Simulation summary

Within r2SCAN+SOC, Br2ClRbTl2 [#8] (remark: doubtful: it includes the strain energy of another functional's geometry) is found to have an energy relative to the composition-weighted average of Tl3ClBr2 and Rb3ClBr2 in their P-3m1 forms of 1.124 meV per atom.